Computed values

We ran r2SCAN+SOC on C16H12N2O5Zn (P21, No. 4) and found that its valence spin splitting is 0.00 meV and its conduction spin splitting is 0.00 meV.